First-principles data

bixbyite scandia, Cl(i) migration, path: the lowest for long-range travel, charge +1 by PBEsol (remark: not checked against measurements) -> E_m 1.61 eV